At the r²SCAN on r²SCAN+rVV10 geometries level, a free-standing (111) slab of monoclinic (P21/c) ZrO2 with 5 cation layers (with 4 H2O taken up on each face per 49 Å² cell) (remark: not checked against measurements; sensitive to the arrangement of H) shows a size of the vacuum-level shift from one face to the other of 0.00 eV.
At the r²SCAN+rVV10 level, a free-standing (001) film of 6 cation layers cut from monoclinic (P21/c) HfO2 (with 3 H2O taken up on each face per 26 Å² cell) (remark: not checked against measurements; some molecules are loosely bound and turn easily; sensitive to the arrangement of H) shows a size of the vacuum-level shift from one face to the other of 0.00 eV and a change in ionization potential relative to the bare film (from the bulk VBM, averaged over both surfaces) of -0.77 eV.
According to r²SCAN+rVV10, a vacuum-separated Hf0.5Zr0.5O2 (110) slab containing 8 cation planes and constructed from the non-centrosymmetric orthorhombic structure (space group Pca2_1) (polar axis c, Hf and Zr in alternate planes, with 5 H2O taken up on each face per 37 Å² cell) (remark: not checked against measurements; some molecules are loosely bound and turn easily; sensitive to the arrangement of H) has a size of the vacuum-level shift from one face to the other of 0.00 eV and a change in ionization potential relative to the bare film (from the bulk VBM, averaged over both surfaces) of -0.41 eV.
At the PBEsol on r²SCAN+rVV10 geometries level, an isolated TiO2(112) slab of 6 cation layers cleaved from bulk anatase (I41/amd) (with 1 NH3 taken up on each face per 29 Å² cell) (remark: not checked against measurements; sensitive to the arrangement of H) shows a size of the vacuum-level shift from one face to the other of 0.01 eV.